Simulation summary

DFT (r2SCAN) predicts that C11b MoSi2 with Mn substituted on Mo sites at the (114)[1-10] symmetric tilt grain boundary (solute at the Mo site with the most free volume, 1 atom per 0.81 nm²) (remark: not checked against measurements) has a segregation energy E_seg (zero: solute substituting in bulk MoSi2, negative: bound) of -0.84 eV. optB88-vdW//rev-vdW-DF2 gives the surface reaction H2O2(ads) → 2 OH(ads) on Mo(110) with N(CH3)2 preadsorbed at a coverage of 4.5 nm⁻² (supercell area of 1.12 nm²) (remark: the same calculation in rev-vdW-DF2 missed its lab check on clean surfaces' barriers; the layer rearranges into a higher form than its reference, and a lower one may exist; any barrier to entering the layer is left out; only an estimate, as no saddle converged; the top lies below the separated reactants or products) a transition-state energy referenced to the vapor-phase reactant of -0.52 eV. DFT-PBEsol predicts that carbon at a Σ13 (431)[-111] symmetrical tilt grain boundary in body-centered cubic tungsten (0.98 solutes per nm² of boundary) (remark: the same calculation in r2SCAN missed its lab check) has a segregation energy at the most stable site, relative to the most stable site in bulk W (negative = bound) of -2.28 eV. HISS gives a defect pair of C at the O position and the O vacancy (CO–VO) in monoclinic hafnium oxide (at O sites with 4 Hf neighbors (average 2.20 Å) and 3 Hf neighbors (average 2.08 Å), spin moment 0 μB in the +2 charge state and 1 μB in the +1 charge state, with the +1 charge state in a metastable structure) (remark: it has rearranged away from the named sites; one charge is never the lowest (negative U)) a ΔQ in the one-dimensional configuration coordinate diagram (+2/+1) of 5.26 amu^½ Å and a max. atomic displacement, +2/+1 of 0.72 Å. transition-state theory on r2SCAN+rVV10 predicts that the reaction La-O + CH3OH → La-OCH3 + H-O of one molecule with one La-O bond in a-LaAlO3 (at a representative 2.68 Å La–O bond, with the attacked La coordinated by 6 O, and the leaving O by 1 Al and 3 La at 92°, 100° and 141° to that bond) (remark: not checked against measurements; a learned potential made the glass; other bonds change too; may be several orders of magnitude too high; the search is unsure in glasses with a metal; the attacked bond doesn't fully break; no tunnelling or back reaction) has a log10 of the first-order rate constant in s⁻¹ at 25 °C for a molecule adjacent to the bond of -0.4 and a log10 of the rate in s⁻¹, normalized per bond, at the equilibrium gas loading for 1 bar and 25 °C of -43.2. LAK on r2SCAN geometries predicts that an H on metal at an O vacancy holding one H (charge +1) in amorphous In-Ga-Zn-O (In:Ga:Zn = 5:1:6) (remark: such values missed their lab check, which had only other elements; a learned potential made the glass; some sites include a lasting rearrangement of the glass) has an average absolute value of C_Q(²H) across 21 sites of 0.057 MHz, a lowest absolute value of C_Q(²H) across 21 sites of 0.032 MHz, a max. absolute ²H QCC (C_Q, 21 sites) of 0.083 MHz, a 1σ spread in the magnitude of C_Q(²H) across 21 sites of 0.014 MHz, a mean abs(C_Q) of ²H over 3 sites coordinated by 2 In of 0.057 MHz and a mean ²H abs(C_Q), 3 sites bonded to 2 In and 1 Zn of 0.046 MHz. DFT (r2SCAN) gives near-interface Sn_In plus F in an a-HfO2/a-In2O3 stack (a-In2O3 side of interface 1, d = 6.6 Å) (remark: one site in one model; the passivant doesn't stay bonded at the defect; includes a wider rearrangement of the stack; not checked against measurements) an energy to release F to an interstitial site 5.8 Å into amorphous In2O3, Fermi level at the VBM of amorphous In2O3 of 1.19 eV and an E_B, positive when bound, relative to interstitial F 5.8 Å deep in amorphous In2O3, E_F at the centre of the amorphous In2O3 gap of 0.07 eV. DFT (r2SCAN) predicts that an excess oxygen atom in a-W64B20N16 (single-cell value, strongest binding site, W neighbor distances 1.99/2.19/2.21/2.27 Å, w/o ZPE) (remark: not checked against measurements; a most stable site has a host atom moved to another place, and a lower one may have been missed; a learned potential made the glass) has an energy change per atom on dissolving from triplet O2 gas into the most stable site of -2.70 eV.